Crystal; Space group; System; Functional; Result; experimental value
In2AlAs2Sb; P3m1; Si substituting for Al, 1 in 4; SevenNet-0 (machine-learned potential); substitution energy E_sub 1.14 eV; -
Ta₂WN₃; -; (101̄0) slab, slab thickness of about 9 Å, indexed in the ordered cell, N atoms nearest the surface replaced with C; GGA-PBEsol; E_vac − EF 4.71 eV; -
Ti₂GaAs₃; #187; -; GGA-PBEsol; electronic density of states near the Fermi level (within about 0.4 eV) 0.604 states/eV per atom; -
FeB-type YNi; Pnma; (010) surface, 8.1 Å film; GGA-PBEsol; electronic density of states near the Fermi level (within about 0.2 eV) 0.747 states/eV per atom; -
niobium pentoxide; #59; -; r²SCAN; "length of lattice vector a 3.821 Å; b lattice parameter 12.93 Å; unit-cell edge length c 3.970 Å; mass per unit volume 4.500 g cm⁻³; mean NN distance 1.857 Å; minimum nearest-neighbour distance 1.780 Å"; Nb2O5 (phase not stated): density = 4.47 g/cm³
ordered Sc₀.₇₅In₀.₂₅N(110); #123; slab thickness = 9.0 Å; GGA-PBEsol; E_vac − E_CBM 2.95 eV; -
Y2ScInN4; I-4m2; (100) surface, 9.6 Å film; PBE0+D3(BJ); E_vac − E_CBM 1.73 eV; -
WSeTe; #164; 2D sheet, 1-layer; GGA-PBE; calculated bandgap 1.46 eV; -